We ran SCAN on CaTi2Ga2 (P4/nmm) (on the lattice of CaTi2Pb2) (remark: doubtful) and found that its net spin moment is 0.6 Bohr magnetons per atom.
We ran PET-OMat-S (machine-learned potential) on MoRu2Ir2Al4 (P3m1) and found that its Hill-averaged shear modulus G<sub>H</sub> is 28.11 GPa, its Hill-averaged Young's modulus is 79.62 GPa, its c<sub>11</sub> is 200.3 GPa, its c<sub>12</sub> is 147.1 GPa, its c<sub>13</sub> is 131.3 GPa and its c<sub>33</sub> is 204.9 GPa.